Simulation summary

We ran r2SCAN ΔSCF on HSE06 geometries on a Si atom (bonded to 3 O at 1.61 to 1.70 Å and 1 Si at 2.38 Å; 1.1 Å from the defect's centre; 1.2 Å into the amorphous SiO2 from the SiO2/HfO2 interface nearest the channel's upper face) at an O vacancy (charge 0; 1.6 Å into the amorphous SiO2 from the SiO2/HfO2 interface nearest the channel's upper face) in a stack of HfO₂ on Si(001) with an interfacial SiO₂ layer (remark: atoms' shifts narrowly missed their lab check; one small model of the interface; a final state kept from drawing electrons into an empty level; the frozen core made Si's shifts 12% too large in test molecules; includes this model's interface dipole) and found that its binding-energy shift of the Si 2p photoemission line from its mean position in the defect-free Si interior is 3.31 eV.
We ran r2SCAN ΔSCF on HSE06 geometries on a Si atom (bonded to 4 O at 1.66 to 1.79 Å and 1 N at 1.71 Å; bonded to the added O; 0.2 Å into the amorphous SiO2 from the interface) at interstitial O (charge -2; 0.8 Å into the amorphous SiO2 from the interface) in a stack of SiO₂/Si₃N₄ (remark: atoms' shifts narrowly missed their lab check; one small model of the interface; atoms move off their sites; the frozen core made Si's shifts 12% too large in test molecules) and found that its XPS binding-energy shift of Si 2p from the same atom's defect-free value is -2.03 eV.